Within r2SCAN-D4//ωB97X-D3(BJ), the gas-phase dissociative ionization e⁻ + TMDSO → (CH3)2SiHOSi(CH3)2 + H⁺ + 2 e⁻ (parent molecule: 1,1,3,3-tetramethyldisiloxane) (remark: not checked against measurements) is found to have a thermochemical threshold at 0 K of 17.42 eV.
Within r2SCAN+rVV10, a single Ag adatom on Ag(100) is found to have a d_min(adatom–Ag) at the saddle point of the lowest-energy hopping path of 2.64 Å, a z_TS − z_top(clean) for the lowest-barrier hop of 2.10 Å, a Bader charge at the transition state of the lowest-barrier hop of 0.00 e and an abs(μ_spin) on the adatom (Hirshfeld, easiest-hop saddle) of 0.00 μB.
Within r2SCAN+rVV10, the ligand transfer F* + Al(CH3)3 → CH3* + AlF(CH3)2, which hands CH3 to a top Li atom (originally bonded to 5 F) on LiF(100) (1.18 nm² cell) (remark: this method missed its lab check on barriers; a lower path may exist; no saddle was found; the ligand ends on another atom) is found to have an activation barrier relative to the adsorbed state of 2.71 eV.
gaseous HCNH (name: iminomethyl radical) was studied in ωB97X-D3(BJ), where its Hirshfeld group charge of CH equals 0.06 e, its Hirshfeld group charge of NH equals -0.06 e, its spin population (Hirshfeld) of the CH moiety equals 0.72 and its spin population (Hirshfeld) of the NH moiety equals 0.28.
Within r2SCAN+rVV10, HfCp(NMe2)3 adsorbed on amorphous HfO2 with 6.7 OH per nm² (coverage 0.84 per nm², intact) (remark: one small patch, and a learned potential made the glass; at best metastable, as a reacted form is lower in r2SCAN+rVV10; a bond of the surface opens) is found to have a closest bonding distance of adsorbate N to surface Hf of 2.33 Å, a closest bonding distance of adsorbate Hf to surface O of 2.14 Å, a shortest H···N hydrogen-bond distance (surface O-H donor) of 1.78 Å, a largest Hf-N bond length change, adsorbed minus free molecule of 0.257 Å, a largest Hf-C bond length change, adsorbed minus free molecule of 0.081 Å and a largest C-N bond length change, adsorbed minus free molecule of 0.027 Å.
Within PBEsol on rescaled r2SCAN geometries, F trapped at a vacancy in W [Pm-3n] (the lowest of the inequivalent W sites, vacancies in equilibrium, under 1 bar each of HF and H2, if no compound forms) (remark: not checked against measurements) is found to have a log10 of the equilibrium concentration of dissolved F in atoms per host atom at 100 °C of -75.3, a log10 of the equilibrium concentration of dissolved F in atoms per host atom at 400 °C of -43.4 and a log10 of the equilibrium concentration of dissolved F in atoms per host atom at 800 °C of -28.6.
Within DFT-LDA, monoclinic (P21/c) Hf0.5Zr0.5O2 with Sc on 18.8% of the cation sites and compensating vacancies on 4.69% of the O sites (stress-free, one quasi-random Hf13Zr13Sc6O61 cell) (remark: not checked against measurements) is found to have a calculated bandgap energy (counting any defect levels) of 3.51 eV.
The gallium self-interstitial (Ga_i) in zinc blende gallium monophosphide [#216] (global-minimum configuration found for each charge state) was studied in r2SCAN meta-GGA (remark: one charge would lose its carrier to a band; not checked against measurements), where its (+3/+2) CTL above the VBM equals -0.07 eV, its dε(+3/+2)/dP, referenced to the VBM equals -14 meV/GPa and its rate of change with pressure of E_C − E_T for the (+3/+2) level equals -5 meV/GPa.
vacancy-compensated La-doped Pca2₁ Hf0.75Zr0.25O2, La on 12.5% of cation sites and vacancies on 3.12% of O sites (mechanically free, single Hf21Zr7La4O62 SQS, monodomain, long axis as 1, polarization as 3, sign of P taken from the fluorite reference) was studied in DFT (PBEsol) (remark: not checked against measurements; functionals disagree widely), where its piezoelectric stress constant e33 equals -0.51 C m⁻².
Within r2SCAN+rVV10, wurtzite Al0.75Sc0.25N with Ga on 25% of the cation sites (stress-free, one quasi-random Al24Sc12Ga12N48 cell, lowest unconstrained path found for polarization reversal in 48 formula units) is found to have a transition-state cell volume normalised by the number of cation sites of 23.23 Å³, a c/a ratio at the transition state of 1.553 and a calculated bandgap energy (at the transition state) of 3.24 eV.
Within HSE06 ΔSCF on r2SCAN+rVV10 geometries, a surface O atom (bonded to Si, and to Hf of the adsorbate; 0.9 Å below the adsorbate-free surface's top heavy atom; one of 2 alike) beside reacted HfBr4 (split into Br3Hf (on O and Si) and Br (on Si)) on dried amorphous SiO2 surface with strained, exposed Si and a free OH density of 1.4 nm⁻² (surface concentration Γ = 0.69 nm⁻²) (remark: its lab check passed, but had no case like this; one small patch, and a learned potential made the glass; the surface is metastable, as it has a lower form; other products may be lower) is found to have an E_B(O 1s) (adsorbate-free surface E_vac = 0, calibrated to one experimental line) of 536.84 eV and an oxygen 1s core-electron binding energy shift (ΔCEBE) from the same level in the substrate of -1.32 eV.
the gas-phase reaction H2O + Si(NH2)4 → NH3 + Si(OH)(NH2)3 (second reactant: a molecular model of an amino group; surface modeled: silicon nitride) was studied in ωB97X-D3(BJ), where its first reactant's reacting H–O bond length equals 0.96 Å, its Mayer bond order of the reacting H-O bond in the first reactant equals 1.00, its separation between the Si and N atoms of the second reactant's reacting bond equals 1.72 Å, its Mayer bond order of the reacting Si-N bond in the second reactant equals 1.18 and its Hirshfeld charge on Si in the second reactant equals 0.46 e.